Calculated properties

- ilmenite CdSnO3 (R-3): r2SCAN+D3(BJ) (remark: doubtful: it includes the strain energy of another functional's geometry) E_form -1.7 eV atom⁻¹
- zinc-blende Sn₀.₅Ge₀.₅, external pressure of 1.5 GPa: r2SCAN+D3(BJ) average DOS within approximately ±0.2 eV of the Fermi level 0.009 states/eV per atom
- CuYOTe (P4/nmm, #129): SevenNet-0 (machine-learned potential) VRH shear modulus G 22.81 GPa, modulus of elasticity (Hill average) 62.54 GPa, single-crystal elastic constant C11 139.2 GPa, single-crystal elastic constant C12 65.70 GPa, single-crystal elastic constant C13 56.14 GPa, single-crystal elastic constant C33 103.1 GPa
- ordered Cu₂Sn₀.₅Si₀.₅S₃ (Cm, #8), biaxially strained by -3.6% in the (001) plane: PET-OMat-S (machine-learned potential) wavenumber of the lowest-lying optical phonon at the Brillouin zone centre (negative if imaginary) 61.01 cm^-1
- Ru2Al3 (P-3m1): DFT (PBEsol) intrinsic resistivity at 300 K 21 μΩ cm
- Cu₂AgPt (Cmmm, #65): optB88-vdW computed E_gap 0.0 eV
- TlGaMgSe₂Te₂ (C2, #5), +3% shear deformation between [001] and [010]: hybrid DFT (HSE06) computed E_gap 1.3 eV
- ThOsH6 (R-3m), at 6 GPa: SevenNet-l3i5 (machine-learned potential) (remark: without LO-TO splitting) ω_max(Γ) 2227 cm^-1